{"formula": "complex of Al(CH3)F2 with Ga(CH3)2F formed when AlF3 and Ga(CH3)3 exchange ligands in the gas phase", "case": "singlet", "xc": "ωB97X-D3(BJ)", "interatomic distance R(Al-F) for the bond cleaved during the reaction [Å]": 1.79, "Mayer bond order of the Al–F bond broken in the reaction": 0.67, "interatomic distance R(Ga-C) for the bond cleaved during the reaction [Å]": 4.34, "Mayer bond order of the Ga–C bond broken in the reaction": 0.00, "aluminum–carbon distance for the bond that the reaction forms [Å]": 1.93, "Mayer bond order for the aluminum–carbon bond established in the course of the reaction": 1.12}
{"formula": "reactant-side complex (gas-phase ligand exchange, W(CH3)3F3 + Al(CH3)3 → W(CH3)4F2 + Al(CH3)2F)", "case": "singlet", "xc": "ωB97X-D3(BJ)", "aluminum–fluorine distance for the bond that the reaction forms [Å]": 1.96, "Mayer bond order for the aluminum–fluorine bond established in the course of the reaction": 0.34}